Simulation summary

When the (013) surface plane of emplectite BiCuS2 is calculated with r2SCAN+D4, the specific surface energy is 0.46 J/m². When the (10-1) surface of Mg3Hf5O13 [P-1] is calculated with r2SCAN, the specific surface energy is 1.45 J/m².